DFT results

## GaInNAs (space group No. 160)
PBE results
electronic density of states near the Fermi level (within about 0.2 eV): 0.107 states/eV per atom

## NbOS (space group No. 65), under 8 GPa pressure
PBEsol results
electronic density of states near the Fermi level (within about 0.2 eV): 0.506 states/eV per atom

## CsCl-type RuSi (space group Pm-3m), -1.5% uniaxial strain along [001]
RPBE results
remark: doubtful
electronic density of states near the Fermi level (within about 0.2 eV): 0.138 states/eV per atom

## PdPtGeSi (space group No. 6), [100] axis strained uniaxially by +1.6%
r²SCAN results
electronic density of states near the Fermi level (within about 0.2 eV): 0.268 states/eV per atom
strain-induced change in total energy: 1.774 meV per atom
uniaxial tensile stress (negative in compression): 2.355 GPa

## NiCo₂ZrGe₄ (space group No. 6)
PBEsol results
electronic density of states near the Fermi level (within about 0.2 eV): 0.539 states/eV per atom

## Ni₃Pd₂PtSi₃ (space group No. 38), strained +2.25% in shear between [010] and [001]
PBE results
electronic density of states near the Fermi level (within about 0.2 eV): 0.252 states/eV per atom
strain-induced change in total energy: 1.202 meV per atom
shear stress τ: 1.358 GPa

## IrRu (space group No. 123), cell parameters taken from NbIr
PBE results
electronic density of states near the Fermi level (within about 0.2 eV): 1.209 states/eV per atom
average v_F: 5.534 10⁵ m/s

## AlSc₂P₃ (space group No. 187), under 2.5 GPa pressure
RPBE results
electronic density of states near the Fermi level (within about 0.2 eV): 0.181 states/eV per atom

## TaWCSi (space group R3m), -2% biaxial strain in the (0001) plane
PBE results
electronic density of states near the Fermi level (within about 0.2 eV): 0.747 states/eV per atom
average v_F: 4.189 10⁵ m/s
strain-induced change in total energy: 7.515 meV per atom
average of the two in-plane principal stresses (tension taken as positive): -4.149 GPa

## α-manganese telluride (space group No. 194), (0001) in-plane biaxial strain of +1.6%
WC results
electronic density of states near the Fermi level (within about 0.2 eV): 0.153 states/eV per atom
average v_F: 2.558 10⁵ m/s
largest local magnetic moment (spin contribution): 4.097 Bohr magnetons
experiment: unstrained MnTe (NiAs type, P63/mmc): ordered moment 5 μB (for Mn)

## ordered Hf₀.₅Ti₀.₅Si₀.₅Ge₀.₅ (space group No. 6), (001) in-plane biaxial strain of -2%
PBEsol results
electronic density of states near the Fermi level (within about 0.2 eV): 0.347 states/eV per atom
average of the two in-plane principal stresses (tension taken as positive): -5.272 GPa

## CoRu₂Mn (space group No. 44)
optB88-vdW results
electronic density of states near the Fermi level (within about 0.2 eV): 1.246 states/eV per atom
average v_F: 2.558 10⁵ m/s
near-E_F spin polarization: 2.60 %
largest local magnetic moment (spin contribution): 2.719 Bohr magnetons

## Bi₄AuRh (space group No. 97)
PBEsol results
electronic density of states near the Fermi level (within about 0.2 eV): 0.532 states/eV per atom

## Al₃Ir (space group No. 194)
PBEsol results
electronic density of states near the Fermi level (within about 0.2 eV): 0.240 states/eV per atom

## Zr4WC5 (space group R-3m), +2% biaxial strain in the (0001) plane, other dimensions held
r²SCAN results
electronic density of states near the Fermi level (within about 0.2 eV): 0.216 states/eV per atom
strain-induced change in total energy: 17.97 meV per atom
average of the two in-plane principal stresses (tension taken as positive): 11.28 GPa

## AuPdTi₂ (space group No. 25), [001] axis strained uniaxially by +1.5%
LAK results
electronic density of states near the Fermi level (within about 0.2 eV): 0.989 states/eV per atom
average v_F: 2.848 10⁵ m/s
strain-induced change in total energy: 2.050 meV per atom
uniaxial tensile stress (negative in compression): 2.412 GPa